Computed values

formula & symmetry & functional & remark & electron effective mass [mₑ] \\
\hline
Rb$_{3}$ScCl$_{6}$ & R$\bar{3}$ & PBEsol & doubtful & 3.49 \\
Zn$_{4}$S$_{2}$SeTe & Pm & PBEsol & - & 0.13 \\
BaCdO$_{2}$ & R$\bar{3}$m & PBEsol & - & 0.28 \\
Ga$_{2}$AlAs$_{3}$ & Cmc2$_{1}$ & PBEsol & - & 0.06 \\
CsKTe & F-43m & r2SCAN & - & 0.33 \\
Cs$_{2}$H$_{2}$FI$_{3}$ & Fmm2 & LDA & - & 0.36 \\
Cs4HgP2 & R-3m & GAM & - & 0.28 \\
Ba$_{2}$CN$_{2}$Br$_{2}$ & C2/m & LDA & - & 0.42 \\